third transition state in the aqueous cleavage of the Al-N bond of Al(OH)2(H2O)-NHAl(OH)2(H2O) (a cluster model of AlN) by H2O2 (keeping its O-O bond), 3 further explicit waters, etchant at 1 mol/L, a path on which the metal first binds the new group; at this point: Al-N breaks and H transfer
functional: B3LYP-D4/C-PCM
Al–N distance to the leaving group: 3.042 Å
imaginary-mode frequency ν_i (magnitude): 99 cm^-1

gas-phase reaction Al(CH3)3 + Si(NH2)(OSiH3)3 → Al(NHSi(OSiH3)3)(CH3)2 + CH4, second reactant: a molecular model of an amino group on oxide; surface modeled: silicon oxynitride
functional: ωB97X-D3(BJ)
remark: the new group bends back onto the metal, which a surface may not allow
r(Al–N) for the bond formed in the first product: 1.81 Å
Mayer bond order of the first product's new aluminum–nitrogen bond: 1.01
Hirshfeld atomic charge of aluminum in product 1: 0.53 e

gaseous Al(NCO)2, name: bis(isocyanato)aluminium
functional: ωB97X-D3(BJ)
centre-to-ligand Al–N distance: 1.775 Å
N–Al–N valence angle: 116 degrees

gas-phase reaction Al(CH3)3 + Si(NH2)4 → Al(NHSi(NH2)3)(CH3)2 + CH4, second reactant: a molecular model of an amino group; surface modeled: silicon nitride
functional: ωB97X-D3(BJ)
remark: the new group bends back onto the metal, which a surface may not allow
r(Al–N) for the bond formed in the first product: 1.86 Å
Mayer bond order of the first product's new aluminum–nitrogen bond: 0.82
Hirshfeld atomic charge of aluminum in product 1: 0.47 e

the intermediate in the aqueous cleavage of the Al-N bond of [Al(OH)3-NH2]⁻ (a cluster model of AlN in an alkali) by H3PO4, 3 further explicit waters, etchant at 1 mol/L, a path on which the metal first binds the new group; at this point: with the bond whole and a new group other than water on the metal
functional: B3LYP-D4/C-PCM
Al–N distance to the leaving group: 2.040 Å

the gas-phase protolysis Al(CH3)2Cl + (CH3)2NNH2 → Al(CH3N(CH3)NH)(CH3)2 + HCl
functional: ωB97X-D3(BJ)
r(Al–N) for the bond formed in the first product: 1.84 Å
Mayer bond order of the first product's new aluminum–nitrogen bond: 1.35
Hirshfeld atomic charge of aluminum in product 1: 0.50 e
interatomic distance R(H-Cl) of the newly created bond in the second product: 1.28 Å
second-product Mayer bond order for the newly created H–Cl bond: 0.99

transition state 1 in the aqueous-phase Al–N scission of the AlN model cluster Al(OH)2(H2O)-NHAl(OH)2(H2O) by HF, 3 further explicit waters, etchant at 1 mol/L, a path on which the metal first binds the new group; at this point: Al-F forms and H transfer
functional: B3LYP-D4/C-PCM
Al–N distance to the leaving group: 1.909 Å
imaginary-mode frequency ν_i (magnitude): 81 cm^-1
r(Al–F, forming): 2.798 Å
∠(incoming group···central atom–leaving group): 76 degrees

intermediate of the gas-phase ligand exchange Al(N(CH3)2)3 + BH3 → AlH(N(CH3)2)2 + BH2N(CH3)2, 2S+1 = 1, both reactant-side and product-side bonds present
functional: ωB97X-D3(BJ)
length of the Al–N bond that is cleaved in the reaction: 1.91 Å
bond order (Mayer) of the Al–N bond broken on going from reactants to products: 0.72
length of the B–H bond that is cleaved in the reaction: 1.29 Å
bond order (Mayer) of the B–H bond broken on going from reactants to products: 0.60
Al-H bond distance (bond that forms during the reaction): 1.79 Å
Mayer bond order for the aluminum–hydrogen bond established in the course of the reaction: 0.38

the transition state of the gas-phase ligand exchange Ti(N(CH3)2)4 + Al(CH3)3 → Ti(N(CH3)2)3(CH3) + Al(N(CH3)2)(CH3)2, singlet path
functional: ωB97X-D3(BJ)
length of the developing aluminum–nitrogen bond: 1.82 Å
Mayer bond order of the developing aluminum–nitrogen bond: 0.95

transition state 2 of the aqueous-phase Al(OH)2(H2O)-NHAl(OH)2(H2O) + HCl reaction (Al–N scission, cluster model of AlN), 3 further explicit waters, etchant at 1 mol/L, its parts already together, a path on which the metal first binds the new group; at this point: Al-N breaks
functional: B3LYP-D4/C-PCM
Al–N distance to the leaving group: 2.893 Å
imaginary-mode frequency ν_i (magnitude): 109 cm^-1